{"formula": "diamond cubic Si", "case": "Ir on a lattice site, neutral, 1 unpaired electron", "xc": "r2SCAN meta-GGA", "remark": "rough, as its electronic state depends on the k-points", "Ir–Si distance to the 3 nearest Si neighbors [Å]": 2.31, "Ir–Si bond-stretching force constant (3 nearest Si neighbours) [eV/Å²]": 10.8, "separation between iridium and its 4th closest neighboring silicon atom [Å]": 2.33, "k_stretch(Ir–Si) for the 4th nearest Si [eV/Å²]": 10.1}